{"compound": "GaAs (gallium arsenide)", "system": "W(i), charge +3, spin 3/2, about Td symmetry, nucleus: As with 4 Ga at 2.51 to 2.53 Å and 1 W at 2.81 Å, 2.81 Å from the atom with the most spin, mean of 6 alike", "method": "PBEsol on HSE06 geometries", "remark": "the isotropic part lacks core polarization; in a test radical the isotropic part was over 25% off the all-electron value", "Fermi contact hyperfine constant of ⁷⁵As [MHz]": 1.33, "⁷⁵As anisotropic hyperfine constant b (A∥ = a + 2b) [MHz]": 11.3}
{"compound": "diamond-cubic Ge", "space_group": "Fd-3m", "system": "As on Ge's site next to a vacancy of Ge, at the measured lattice, charge 0, spin 1/2, about Cs symmetry, nucleus: As with 3 Ge at 2.48 Å, part of the defect, 3.62 Å from the atom with the most spin", "method": "PBEsol on HSE06 geometries", "remark": "probably depends on the cell's size; sensitive to the k-mesh; rough, as it's sensitive to the k-mesh; the isotropic part lacks core polarization; in a test radical the isotropic part was over 25% off the all-electron value", "Fermi contact hyperfine constant of ⁷⁵As [MHz]": -0.84, "⁷⁵As anisotropic hyperfine constant b (A∥ = a + 2b) [MHz]": 0.46}